Relaxed structures from a DFT study of interstitial O near the interface of SiO2 on Si(110)

They can include metastable forms and reference structures, such as a clean host or a free molecule. Learned potentials proposed many of the starting structures, and made any amorphous part.

A periodic cell (H6O74Si152), relaxed in r2SCAN:
232
Lattice="10.8886 0 0 0 11.5491 0 -0.1241 0.8352 31.0585" pbc="T T T"
Si 1.544 4.098 0.543
Si 7.993 6.099 0.547
Si 1.503 0.332 0.624
Si 7.948 2.176 0.603
Si 2.887 6.055 0.67
Si 1.452 7.904 0.701
Si 2.728 9.881 0.701
Si 6.666 0.214 0.822
Si 2.933 2.201 0.758
Si 6.697 4.154 0.809
Si 6.702 8.035 0.836
Si 8.092 9.917 0.811
Si 9.514 2.212 2.427
Si 0.044 4.126 2.438
Si 9.525 6.049 2.412
Si 0.022 0.308 2.505
Si 0.007 7.961 2.573
Si 9.557 9.913 2.631
Si 4.082 6.044 2.695
Si 4.009 9.891 2.684
Si 5.369 0.255 2.752
Si 4.077 2.215 2.78
Si 5.428 4.132 2.758
Si 5.396 7.993 2.761
Si 8.191 2.204 4.445
Si 8.197 6.05 4.435
Si 1.305 0.291 4.51
Si 1.294 4.134 4.479
Si 1.308 7.969 4.548
Si 6.824 0.278 4.576
Si 2.651 2.216 4.608
Si 6.843 4.13 4.589
Si 2.663 6.048 4.557
Si 6.833 7.976 4.591
Si 2.648 9.904 4.574
Si 8.186 9.905 4.56
Si 9.498 2.203 6.419
Si 10.849 4.133 6.428
Si 9.496 6.058 6.418
Si 5.423 0.284 6.477
Si 10.857 0.283 6.456
Si 4.057 2.212 6.492
Si 5.434 4.131 6.482
Si 4.057 6.049 6.464
Si 5.424 7.976 6.485
Si 10.856 7.975 6.485
Si 4.054 9.905 6.472
Si 9.507 9.904 6.496
Si 1.335 0.281 8.382
Si 6.764 0.28 8.406
Si 2.693 2.209 8.406
Si 8.127 2.205 8.354
Si 1.326 4.131 8.362
Si 6.77 4.132 8.409
Si 2.696 6.052 8.391
Si 8.126 6.059 8.354
Si 1.337 7.977 8.409
Si 6.762 7.98 8.418
Si 2.699 9.904 8.409
Si 8.124 9.903 8.405
Si -0.041 0.278 10.304
Si 5.4 0.279 10.329
Si 4.04 2.206 10.332
Si 9.485 2.203 10.283
Si 5.403 4.132 10.329
Si 10.843 4.133 10.287
Si 4.043 6.057 10.324
Si 9.485 6.061 10.284
Si -0.034 7.98 10.34
Si 5.404 7.982 10.347
Si 9.49 9.901 10.322
Si 4.04 9.902 10.351
Si 2.654 2.202 12.236
Si 8.119 2.201 12.213
Si 1.306 4.139 12.221
Si 6.762 4.133 12.246
Si 2.674 6.058 12.243
Si 8.124 6.062 12.213
Si 8.132 9.901 12.248
Si 1.303 11.82 12.242
Si 6.762 11.818 12.245
Si 1.313 7.982 12.293
Si 6.759 7.989 12.276
Si 2.674 9.907 12.286
Si 4.028 2.186 14.135
Si 9.497 2.202 14.119
Si -0.048 4.132 14.149
Si 9.47 6.06 14.143
Si 5.371 4.115 14.151
Si 4.042 6.075 14.158
Si 5.381 7.999 14.203
Si 10.829 7.983 14.239
Si 4.001 9.906 14.246
Si 9.466 9.9 14.193
Si -0.051 11.819 14.174
Si 5.385 11.827 14.158
Si 1.415 4.119 16.001
Si 8.006 6.043 15.981
Si 2.719 2.168 16.073
Si 8.191 2.21 16.054
Si 6.727 4.082 16.062
Si 2.685 6.072 16.075
Si 8.028 9.909 16.066
Si 1.287 11.844 16.116
Si 6.755 11.877 16.063
Si 1.276 7.98 16.234
Si 6.656 7.989 16.184
Si 2.663 9.916 16.235
Si 9.386 5.849 17.837
Si 0.139 4.186 17.917
Si 10.416 7.947 17.916
Si 4.055 2.181 18.01
Si 9.594 2.32 17.987
Si 5.378 4.107 18.004
Si 3.994 6.011 18.019
Si 9.319 10.024 18.015
Si 5.467 11.851 18.022
Si -0.069 11.815 18.059
Si 5.294 7.947 18.181
Si 4.036 10.002 18.205
H 3.155 2.18 19.204
O 8.551 2.727 19.191
O 8.513 5.448 19.169
O 6.483 11.865 19.315
O 6.287 4.07 19.373
O 0.926 4.391 19.363
O 3.03 5.966 19.353
O 8.488 10.143 19.425
O 0.85 11.533 19.392
O 6.221 7.689 19.518
H 10.497 7.762 19.583
O 3.192 10.355 19.589
Si 7.851 4.08 19.77
Si 1.907 5.294 20.292
Si 7.364 10.931 20.306
Si 1.795 10.642 20.361
O 1.199 9.166 20.665
O 1.105 6.505 21.01
Si 0.315 7.888 21.018
O 6.445 9.809 20.997
Si 6.3 8.189 21.069
O 8.041 4.058 21.33
O 2.538 4.397 21.45
O 8.029 11.874 21.421
O 7.487 7.436 21.829
O 4.864 7.931 21.798
O 1.866 11.416 21.754
O 10.178 8.143 22.174
O 3.066 2.027 22.433
O 4.948 3.902 22.413
Si 3.361 3.611 22.579
O 9.305 5.968 22.666
Si 8.636 4.539 22.755
Si 7.643 0.755 22.945
O 6.686 2.039 22.911
Si 2.047 0.905 22.99
Si 8.732 7.541 22.965
O 9.784 3.479 23.169
Si 4.564 8.181 23.372
O 8.434 9.168 23.373
O 0.668 1.587 23.479
Si 6.085 3.413 23.477
O 3.295 9.162 23.601
O 7.307 4.442 23.705
O 6.785 11.166 23.671
O 9.011 1.031 23.752
H 0.362 9.456 23.847
Si 10.142 2.155 24.009
O 4.184 6.749 24.044
O 2.925 4.02 24.092
O 5.872 8.793 24.076
Si 7.204 9.701 24.232
O 2.676 11.622 24.22
O 8.348 7.091 24.585
O 0.864 9.7 24.629
Si 2.434 10.069 24.648
O 5.314 3.213 24.897
Si 3.874 3.76 25.396
O 10.145 2.534 25.59
Si 3.717 6.653 25.594
O 2.138 6.98 25.712
O 7.579 9.915 25.796
O 9.103 4.924 26.018
Si 8.948 6.55 25.964
O 10.448 7.136 26.1
O 4.036 5.175 26.169
O 2.908 9.865 26.184
O 3.195 2.653 26.337
H 6.757 0.733 26.385
O 4.529 7.795 26.393
Si 9.488 3.512 26.698
Si 0.974 7.057 26.824
Si 6.782 10.887 26.819
Si 4.13 9.235 27.03
O 5.284 10.335 26.964
O 8.079 7.026 27.268
O 8.165 2.857 27.385
O 1.351 1.27 27.627
Si 2.635 2.23 27.776
O 1.14 5.783 27.786
O 1.157 8.323 27.799
O 10.505 3.704 27.95
O 7.469 10.784 28.288
O 9.838 11.997 28.376
O 9.727 9.386 28.492
O 3.762 1.444 28.636
O 2.178 3.546 28.605
Si 0.85 4.471 28.642
O 3.878 8.892 28.599
Si 7.469 3.383 28.746
O 7.376 4.978 28.693
Si 7.436 6.58 28.677
O 5.954 2.834 28.841
O 5.931 7.165 28.842
Si 0.505 12.114 28.802
Si 0.391 9.172 28.908
Si 8.939 10.744 28.897
O 1.103 10.624 29.027
Si 4.777 8.003 29.611
Si 4.837 2.038 29.685
O 8.32 7.018 29.995
O 8.322 2.939 30.072
O 0.62 1.351 30.219
O 0.546 4.846 30.192
O 3.784 7.006 30.427
O 0.446 8.502 30.38
O 5.569 0.877 30.54
O 8.893 10.817 30.511
O 5.515 9.011 30.638
H 3.549 10.712 30.621
O 4.046 3.008 30.715
H 5.589 5.025 30.758

A periodic cell (H6O74Si152, charge +1, net moment 1 μB), relaxed in r2SCAN:
232
Lattice="10.8886 0 0 0 11.5491 0 -0.1241 0.8352 31.0585" pbc="T T T"
Si 1.537 4.095 0.531
Si 7.997 6.097 0.536
Si 1.499 0.332 0.609
Si 7.953 2.171 0.592
Si 2.94 2.196 0.746
Si 2.89 6.047 0.66
Si 1.447 7.904 0.69
Si 2.732 9.876 0.689
Si 6.659 0.215 0.814
Si 6.694 4.155 0.799
Si 6.697 8.038 0.828
Si 8.097 9.917 0.799
Si 9.51 2.213 2.42
Si 0.046 4.12 2.43
Si 9.521 6.05 2.407
Si 0.027 0.303 2.497
Si 0.011 7.954 2.568
Si 9.553 9.915 2.625
Si 5.37 0.248 2.747
Si 4.078 6.048 2.689
Si 4.003 9.892 2.676
Si 4.072 2.218 2.774
Si 5.433 4.125 2.75
Si 5.401 7.989 2.759
Si 8.191 2.198 4.436
Si 8.199 6.045 4.431
Si 1.302 0.292 4.504
Si 1.29 4.135 4.472
Si 1.304 7.97 4.545
Si 6.819 0.279 4.574
Si 2.654 2.209 4.605
Si 6.838 4.134 4.588
Si 2.667 6.04 4.555
Si 6.829 7.978 4.593
Si 2.651 9.896 4.574
Si 8.188 9.9 4.555
Si 9.493 2.205 6.415
Si 10.851 4.125 6.424
Si 9.493 6.059 6.417
Si 5.424 0.278 6.478
Si 10.858 0.275 6.452
Si 4.054 2.212 6.493
Si 5.435 4.125 6.483
Si 4.053 6.05 6.467
Si 5.425 7.97 6.488
Si 10.857 7.968 6.485
Si 4.051 9.905 6.475
Si 9.503 9.905 6.495
Si 1.329 0.282 8.384
Si 6.761 0.28 8.409
Si 2.693 2.204 8.408
Si 8.13 2.198 8.354
Si 1.321 4.131 8.364
Si 6.767 4.132 8.412
Si 2.695 6.047 8.394
Si 8.128 6.052 8.356
Si 1.331 7.978 8.413
Si 6.759 7.98 8.422
Si 2.697 9.899 8.412
Si 8.126 9.897 8.408
Si 4.036 2.206 10.336
Si 9.481 2.203 10.288
Si 5.403 4.127 10.333
Si 10.842 4.128 10.291
Si 4.038 6.057 10.329
Si 9.482 6.061 10.289
Si -0.035 7.975 10.346
Si 9.487 9.901 10.328
Si -0.042 11.822 10.309
Si 5.4 11.823 10.333
Si 5.403 7.976 10.351
Si 4.035 9.903 10.356
Si 2.652 2.198 12.24
Si 8.118 2.198 12.218
Si 1.304 4.138 12.226
Si 2.672 6.054 12.248
Si 8.122 6.059 12.218
Si 1.3 11.82 12.248
Si 6.759 4.133 12.252
Si 1.309 7.982 12.299
Si 6.755 7.989 12.283
Si 2.673 9.903 12.292
Si 8.13 9.897 12.255
Si 6.759 11.818 12.25
Si 4.025 2.186 14.14
Si 9.494 2.203 14.124
Si 9.468 6.06 14.148
Si -0.05 4.13 14.155
Si 5.368 4.112 14.158
Si 4.039 6.074 14.164
Si 5.378 7.996 14.209
Si 10.829 7.981 14.245
Si 9.464 9.9 14.199
Si -0.054 11.817 14.181
Si 5.382 11.825 14.164
Si 3.998 9.906 14.253
Si 1.412 4.118 16.006
Si 8.002 6.04 15.984
Si 2.715 2.166 16.079
Si 8.191 2.21 16.061
Si 6.722 4.081 16.068
Si 2.682 6.07 16.079
Si 8.025 9.908 16.07
Si 1.284 11.844 16.122
Si 6.755 11.878 16.065
Si 1.273 7.979 16.239
Si 6.654 7.989 16.187
Si 2.66 9.915 16.241
Si 9.381 5.85 17.839
Si 0.135 4.187 17.925
Si 10.418 7.945 17.924
Si 4.051 2.179 18.015
Si 9.594 2.319 17.996
Si 5.372 4.106 18.013
Si 3.99 6.012 18.025
Si 9.316 10.021 18.019
Si 5.467 11.853 18.025
Si -0.072 11.81 18.067
Si 5.293 7.947 18.185
Si 4.038 10.003 18.207
H 3.146 2.173 19.204
O 8.545 2.728 19.192
O 8.504 5.449 19.166
O 6.485 11.867 19.313
O 6.282 4.068 19.378
O 0.923 4.397 19.366
O 3.02 5.976 19.352
O 8.483 10.139 19.424
O 0.848 11.517 19.394
O 6.219 7.69 19.519
H 10.57 7.76 19.555
O 3.198 10.361 19.588
Si 7.847 4.082 19.775
Si 1.909 5.293 20.299
Si 7.363 10.931 20.308
Si 1.803 10.643 20.368
O 1.225 9.162 20.686
O 1.108 6.497 21.032
Si 0.337 7.889 21.033
O 6.44 9.812 20.997
Si 6.293 8.192 21.072
O 8.043 4.064 21.333
O 2.55 4.39 21.443
O 8.031 11.875 21.418
O 7.476 7.437 21.833
O 4.855 7.937 21.796
O 1.873 11.426 21.753
O 10.157 8.152 22.142
O 3.084 2.027 22.44
O 4.959 3.909 22.414
Si 3.374 3.612 22.579
O 9.309 5.976 22.666
Si 8.641 4.546 22.756
Si 7.651 0.759 22.943
O 6.696 2.045 22.911
Si 2.057 0.912 22.992
Si 8.727 7.545 22.959
O 9.792 3.487 23.166
Si 4.56 8.187 23.371
O 8.438 9.171 23.375
O 0.679 1.598 23.474
Si 6.095 3.417 23.479
O 3.289 9.163 23.606
O 9.024 1.032 23.744
O 7.316 4.447 23.71
O 6.793 11.172 23.673
H 0.323 9.544 23.865
Si 10.15 2.16 24
O 4.189 6.752 24.044
O 2.933 4.026 24.09
O 5.87 8.802 24.071
Si 7.205 9.705 24.23
O 2.67 11.621 24.224
O 8.345 7.095 24.582
O 0.859 9.688 24.648
Si 2.426 10.07 24.651
O 5.322 3.215 24.898
Si 3.883 3.764 25.393
O 10.15 2.534 25.584
Si 3.723 6.654 25.593
O 2.142 6.978 25.712
O 7.574 9.915 25.798
O 9.098 4.924 26.014
Si 8.948 6.55 25.955
O 10.449 7.128 26.1
O 4.044 5.177 26.171
O 2.902 9.865 26.188
O 3.199 2.659 26.335
H 6.752 0.737 26.384
O 4.532 7.797 26.396
Si 9.49 3.512 26.686
Si 0.977 7.054 26.818
Si 6.776 10.89 26.815
Si 4.127 9.237 27.026
O 5.279 10.339 26.972
O 8.08 7.025 27.264
O 8.168 2.857 27.38
O 1.356 1.264 27.62
Si 2.637 2.23 27.767
O 1.148 5.784 27.79
O 1.156 8.32 27.795
O 10.505 3.703 27.943
O 7.464 10.788 28.287
O 9.84 11.995 28.364
O 9.722 9.383 28.497
O 3.762 1.442 28.634
O 2.176 3.538 28.609
Si 0.851 4.467 28.632
O 3.873 8.892 28.599
Si 7.475 3.383 28.737
O 7.383 4.979 28.705
Si 7.438 6.58 28.668
O 5.961 2.832 28.843
O 5.933 7.162 28.844
Si 0.506 12.11 28.789
Si 0.388 9.168 28.9
Si 8.937 10.746 28.885
O 1.099 10.62 29.033
Si 4.775 8 29.599
Si 4.84 2.035 29.674
O 8.32 7.026 29.992
O 8.328 2.938 30.068
O 0.616 1.347 30.211
O 0.542 4.837 30.188
O 3.785 7.002 30.424
O 0.446 8.494 30.375
O 5.566 0.871 30.536
O 8.893 10.832 30.504
O 5.508 9.004 30.639
H 3.556 10.72 30.612
O 4.056 3.007 30.714
H 5.584 5.016 30.75

A periodic cell (H6O74Si152), relaxed in HSE06:
232
Lattice="10.8886 0 0 0 11.5491 0 -0.1241 0.8352 31.0585" pbc="T T T"
Si 7.951 2.182 0.636
Si 1.546 4.091 0.559
Si 7.992 6.1 0.565
Si 1.515 0.329 0.658
Si 2.889 6.05 0.684
Si 1.457 7.901 0.717
Si 2.733 9.877 0.734
Si 6.661 0.224 0.848
Si 2.94 2.2 0.786
Si 6.699 4.156 0.837
Si 8.081 9.924 0.826
Si 6.7 8.034 0.852
Si 9.524 6.047 2.427
Si 0.021 0.306 2.525
Si 9.516 2.212 2.452
Si 0.043 4.126 2.45
Si 0.005 7.958 2.583
Si 9.556 9.911 2.639
Si 4.082 6.042 2.71
Si 4.012 9.889 2.711
Si 5.367 0.255 2.777
Si 4.084 2.218 2.804
Si 5.431 4.135 2.782
Si 5.395 7.992 2.777
Si 8.198 6.049 4.447
Si 1.305 0.289 4.525
Si 8.191 2.203 4.461
Si 1.292 4.134 4.489
Si 6.828 0.275 4.591
Si 2.648 2.216 4.621
Si 6.846 4.13 4.607
Si 2.661 6.047 4.568
Si 1.306 7.967 4.557
Si 6.834 7.973 4.603
Si 2.645 9.901 4.593
Si 8.187 9.903 4.568
Si 9.499 2.201 6.429
Si 10.848 4.131 6.434
Si 9.496 6.056 6.425
Si 5.422 0.281 6.485
Si 10.855 0.28 6.464
Si 4.057 2.21 6.499
Si 5.431 4.13 6.491
Si 4.056 6.048 6.47
Si 5.423 7.973 6.492
Si 10.855 7.973 6.491
Si 4.055 9.902 6.483
Si 9.508 9.901 6.502
Si 1.336 0.278 8.386
Si 6.764 0.278 8.41
Si 2.692 2.206 8.408
Si 8.125 2.203 8.357
Si 1.327 4.128 8.364
Si 6.769 4.129 8.413
Si 2.695 6.05 8.394
Si 8.124 6.057 8.355
Si 1.337 7.974 8.411
Si 6.761 7.977 8.421
Si 2.697 9.901 8.414
Si 8.122 9.9 8.406
Si 4.039 2.203 10.33
Si 9.484 2.2 10.281
Si 5.401 4.129 10.327
Si 10.841 4.131 10.284
Si 4.042 6.054 10.324
Si 9.484 6.058 10.28
Si -0.036 7.977 10.336
Si 5.402 7.978 10.347
Si 9.489 9.898 10.319
Si 5.398 11.825 10.328
Si 10.845 11.823 10.302
Si 4.04 9.899 10.351
Si 2.649 2.199 12.226
Si 8.117 2.199 12.205
Si 1.304 4.136 12.214
Si 6.762 4.131 12.239
Si 2.671 6.056 12.238
Si 8.122 6.06 12.205
Si 8.13 9.897 12.241
Si 1.302 11.816 12.235
Si 6.762 11.815 12.239
Si 1.311 7.98 12.285
Si 6.759 7.985 12.272
Si 2.672 9.903 12.28
Si 4.026 2.183 14.118
Si 9.496 2.199 14.105
Si -0.052 4.13 14.138
Si 5.366 4.112 14.137
Si 4.04 6.074 14.148
Si 9.47 6.059 14.129
Si 5.382 11.825 14.145
Si 5.38 7.996 14.196
Si 10.828 7.981 14.226
Si 4.001 9.903 14.235
Si 9.465 9.897 14.181
Si -0.054 11.816 14.162
Si 8.189 2.208 16.035
Si 1.417 4.115 15.981
Si 6.728 4.079 16.037
Si 8.001 6.041 15.961
Si 8.021 9.908 16.046
Si 6.751 11.875 16.046
Si 2.719 2.165 16.052
Si 2.683 6.07 16.063
Si 1.29 11.842 16.098
Si 1.273 7.977 16.215
Si 6.652 7.986 16.177
Si 2.658 9.912 16.216
Si 9.383 5.845 17.81
Si 0.141 4.188 17.896
Si 10.411 7.949 17.892
Si 4.059 2.18 17.983
Si 9.599 2.322 17.959
Si 5.385 4.102 17.977
Si 3.996 6.001 18.005
Si 9.312 10.03 17.988
Si -0.069 11.815 18.035
Si 5.458 11.845 18.002
Si 5.284 7.944 18.174
Si 4.022 10 18.186
O 8.515 5.439 19.14
H 3.16 2.185 19.174
O 8.562 2.724 19.164
O 6.297 4.06 19.34
O 0.924 4.397 19.339
O 3.041 5.941 19.342
O 6.466 11.856 19.298
O 8.484 10.159 19.394
O 0.836 11.531 19.374
O 6.192 7.689 19.519
H 10.55 7.768 19.527
O 3.17 10.353 19.563
Si 7.859 4.073 19.742
Si 1.905 5.29 20.274
Si 1.782 10.649 20.344
Si 7.36 10.932 20.283
O 1.188 9.177 20.664
O 1.109 6.512 20.977
Si 0.32 7.891 21.001
O 6.454 9.806 20.977
Si 6.29 8.192 21.067
O 8.051 4.048 21.3
O 2.514 4.4 21.446
O 8.019 11.876 21.399
O 1.85 11.425 21.735
O 7.468 7.439 21.834
O 4.86 7.953 21.808
O 10.148 8.121 22.12
O 3.029 2.031 22.423
O 4.922 3.885 22.394
Si 3.336 3.608 22.57
Si 8.619 4.531 22.732
O 9.282 5.96 22.654
Si 7.63 0.749 22.921
O 6.66 2.022 22.889
Si 2.017 0.906 22.977
Si 8.723 7.53 22.956
O 9.767 3.481 23.164
Si 4.571 8.196 23.383
O 8.45 9.154 23.377
O 0.638 1.58 23.469
Si 6.064 3.397 23.451
O 3.32 9.193 23.615
O 6.79 11.149 23.645
O 8.989 1.039 23.735
O 7.283 4.428 23.664
H 0.351 9.528 23.889
Si 10.119 2.158 24.003
O 4.168 6.769 24.045
O 2.917 4.016 24.086
O 5.89 8.783 24.083
Si 7.218 9.696 24.225
O 2.642 11.628 24.21
O 8.368 7.084 24.588
O 0.89 9.664 24.669
Si 2.446 10.079 24.664
O 5.303 3.203 24.874
Si 3.872 3.757 25.383
O 10.118 2.533 25.583
Si 3.713 6.654 25.596
O 2.136 6.969 25.736
O 7.596 9.936 25.782
O 9.067 4.912 26.019
Si 8.944 6.538 25.973
O 4.045 5.172 26.147
O 10.45 7.094 26.128
O 2.943 9.885 26.191
O 3.198 2.658 26.334
H 6.731 0.737 26.363
O 4.527 7.789 26.397
Si 9.485 3.514 26.703
Si 0.976 7.061 26.848
Si 6.795 10.895 26.81
Si 4.148 9.229 27.04
O 5.316 10.31 26.984
O 8.08 7.018 27.28
O 8.187 2.855 27.428
O 1.378 1.27 27.654
Si 2.653 2.243 27.78
O 1.163 5.821 27.848
O 1.145 8.35 27.791
O 10.532 3.734 27.922
O 7.502 10.822 28.267
O 9.87 12.01 28.409
O 9.737 9.406 28.526
O 3.791 1.472 28.636
O 2.192 3.561 28.595
O 3.892 8.881 28.606
Si 0.866 4.481 28.651
O 7.394 4.981 28.718
Si 7.442 6.579 28.693
Si 7.489 3.389 28.783
Si 0.536 12.117 28.831
O 5.975 2.847 28.884
O 5.935 7.156 28.858
Si 0.401 9.183 28.924
Si 8.952 10.768 28.912
O 1.123 10.627 29.054
Si 4.783 7.994 29.624
Si 4.846 2.055 29.707
O 8.316 7.019 30.016
O 8.336 2.955 30.112
O 0.652 1.348 30.247
O 0.558 4.818 30.208
O 3.787 7.008 30.446
O 0.468 8.505 30.389
O 8.865 10.838 30.521
O 5.564 0.893 30.569
O 4.038 3.013 30.732
O 5.521 9 30.651
H 3.558 10.713 30.659
H 5.591 5.019 30.787

A periodic cell (H6O74Si152, charge -1, net moment 1 μB), relaxed in HSE06:
232
Lattice="10.8886 0 0 0 11.5491 0 -0.1241 0.8352 31.0585" pbc="T T T"
Si 1.525 4.09 0.547
Si 1.513 0.315 0.645
Si 7.961 6.084 0.637
Si 7.932 2.159 0.659
Si 2.866 6.045 0.692
Si 1.44 7.898 0.685
Si 2.73 9.865 0.733
Si 2.915 2.201 0.794
Si 8.06 9.924 0.816
Si 6.627 0.213 0.863
Si 6.68 4.134 0.868
Si 6.681 8.031 0.865
Si 0.034 4.118 2.446
Si 0.018 0.297 2.514
Si 9.51 2.201 2.457
Si 9.521 6.041 2.454
Si -0.004 7.959 2.559
Si 9.544 9.908 2.625
Si 4.074 6.04 2.71
Si 4 9.883 2.716
Si 5.349 0.25 2.791
Si 4.064 2.211 2.81
Si 5.41 4.124 2.801
Si 5.385 7.992 2.788
Si 1.301 0.283 4.519
Si 8.192 2.198 4.465
Si 1.292 4.13 4.483
Si 8.197 6.045 4.463
Si 1.303 7.965 4.534
Si 6.827 0.272 4.592
Si 2.641 2.21 4.63
Si 6.845 4.124 4.612
Si 2.659 6.046 4.566
Si 6.836 7.971 4.606
Si 2.641 9.898 4.595
Si 8.189 9.901 4.562
Si 9.509 2.2 6.426
Si 10.857 4.131 6.432
Si 9.504 6.054 6.431
Si -0.026 0.278 6.462
Si 5.432 0.28 6.487
Si 4.065 2.207 6.499
Si 5.44 4.127 6.496
Si 4.066 6.047 6.464
Si -0.026 7.972 6.469
Si 5.434 7.973 6.497
Si 4.065 9.901 6.478
Si 9.514 9.9 6.494
Si 1.355 0.278 8.379
Si 6.783 0.28 8.407
Si 2.71 2.207 8.41
Si 8.145 2.204 8.355
Si 1.347 4.13 8.356
Si 6.787 4.128 8.412
Si 2.715 6.051 8.388
Si 8.141 6.056 8.362
Si 1.356 7.976 8.377
Si 6.78 7.978 8.424
Si 2.717 9.902 8.408
Si 8.141 9.902 8.403
Si -0.012 0.277 10.299
Si 5.426 0.28 10.325
Si 4.066 2.206 10.329
Si 9.516 2.203 10.272
Si -0.016 4.135 10.279
Si 5.428 4.131 10.328
Si 4.071 6.056 10.315
Si 9.513 6.06 10.278
Si -0.006 7.979 10.296
Si 4.07 9.903 10.341
Si 9.519 9.9 10.309
Si 5.431 7.981 10.352
Si 2.691 2.205 12.233
Si 8.152 2.203 12.191
Si 1.344 4.142 12.207
Si 6.799 4.136 12.233
Si 2.712 6.063 12.229
Si 8.159 6.063 12.207
Si 1.35 7.985 12.223
Si 8.169 9.904 12.236
Si 1.343 11.821 12.23
Si 6.8 11.819 12.23
Si 6.798 7.991 12.276
Si 2.713 9.906 12.268
Si 4.088 2.192 14.118
Si 9.535 2.201 14.086
Si -0.015 4.135 14.125
Si 5.424 4.128 14.143
Si 4.094 6.082 14.139
Si 9.516 6.074 14.124
Si -0.004 7.987 14.146
Si 5.435 11.827 14.146
Si 5.437 8.005 14.213
Si 4.051 9.911 14.223
Si 9.511 9.896 14.168
Si -0.012 11.822 14.152
Si 8.222 2.212 16.01
Si 1.473 4.117 15.952
Si 6.806 4.114 16.038
Si 2.717 6.083 16.029
Si 8.102 6.074 16.001
Si 2.784 2.173 16.051
Si 1.293 7.981 16.109
Si 8.115 9.908 16.071
Si 1.341 11.856 16.082
Si 6.808 11.856 16.051
Si 6.721 8 16.2
Si 2.679 9.902 16.171
Si 9.536 5.95 17.835
Si 9.655 2.348 17.901
Si 0.199 4.209 17.864
Si 10.674 7.983 17.915
Si 4.139 2.185 17.987
Si 5.459 4.12 17.979
Si 4.019 5.987 17.983
Si 9.466 9.988 17.984
Si 5.474 11.8 17.991
Si -0.013 11.854 18.026
Si 5.281 7.941 18.163
Si 3.995 9.985 18.17
O 8.594 2.762 19.091
O 8.6 5.504 19.117
H 3.234 2.201 19.171
O 1.011 4.351 19.291
O 3.115 5.906 19.34
O 8.557 10.134 19.343
O 6.448 11.724 19.312
O 6.377 4.133 19.35
O 0.923 11.69 19.359
O 3.154 10.334 19.545
O 6.105 7.661 19.572
Si 7.957 4.13 19.687
Si 1.873 5.374 20.231
Si 7.439 10.857 20.25
Si 1.736 10.639 20.31
O 0.984 9.238 20.438
O 1.009 6.612 20.712
H 9.828 7.928 20.74
Si 6.154 8.168 21.107
O 6.653 9.704 21.051
O 8.263 4.075 21.24
Si 0.312 7.99 21.312
O 8.077 11.88 21.321
O 2.442 4.52 21.473
O 1.866 11.373 21.737
O 4.687 8.166 21.794
O 7.079 7.217 22.038
O 2.955 2.064 22.327
O 4.872 3.891 22.336
Si 3.27 3.637 22.51
Si 8.675 4.551 22.708
Si 7.648 0.782 22.815
O 6.563 1.966 22.778
O 9.188 6.08 22.767
O 0.398 8.148 22.848
Si 1.995 0.906 22.933
O 9.877 3.633 23.244
Si 8.201 7.28 23.238
O 0.61 1.603 23.411
Si 6.025 3.367 23.355
Si 4.493 8.307 23.398
O 8.444 8.88 23.419
O 7.292 4.353 23.547
O 6.942 11.104 23.552
O 8.942 1.211 23.652
H 0.618 9.07 23.82
O 3.35 9.344 23.759
Si 10.143 2.224 23.986
O 4.104 6.847 24.001
O 2.894 3.991 24.056
O 5.89 8.807 24.055
Si 7.25 9.668 24.192
O 2.622 11.749 24.242
O 0.856 9.771 24.6
Si 2.368 10.202 24.731
O 5.309 3.222 24.809
O 7.9 6.847 24.798
Si 3.874 3.766 25.329
Si 3.607 6.673 25.532
O 10.108 2.509 25.592
O 2.016 6.907 25.667
O 7.625 9.927 25.742
O 10.287 7.106 25.999
O 9.023 4.853 26.127
O 4.015 5.2 26.07
Si 8.811 6.457 26.071
O 3.253 2.67 26.325
O 2.898 10.031 26.278
H 6.664 12.24 26.279
O 4.366 7.809 26.383
Si 9.462 3.432 26.749
Si 0.824 7.046 26.73
Si 6.787 10.868 26.768
Si 4.076 9.257 27.047
O 5.346 10.22 26.984
O 8.082 7.006 27.411
O 8.149 2.783 27.457
O 1.38 1.298 27.625
O 0.925 5.796 27.742
O 1.041 8.315 27.699
Si 2.652 2.276 27.75
O 10.493 3.615 27.987
O 7.506 10.868 28.219
O 9.881 12.017 28.394
O 2.182 3.621 28.523
O 9.704 9.415 28.534
Si 0.811 4.474 28.617
O 3.863 8.887 28.623
O 3.75 1.491 28.65
Si 7.468 3.345 28.809
O 7.382 4.939 28.763
Si 7.403 6.537 28.784
Si 0.554 12.11 28.79
O 5.948 2.828 28.903
O 5.894 7.113 28.894
Si 0.381 9.172 28.865
Si 8.941 10.792 28.894
O 1.125 10.608 28.975
Si 4.749 7.988 29.631
Si 4.809 2.054 29.723
O 8.314 2.909 30.136
O 8.282 6.986 30.091
O 0.679 1.318 30.221
O 0.563 4.837 30.181
O 0.495 8.498 30.333
O 3.752 7.001 30.448
O 8.823 10.872 30.501
O 5.516 0.89 30.592
O 4.011 3.031 30.737
O 5.507 8.98 30.659
H 3.551 10.701 30.655
H 5.584 5.02 30.809
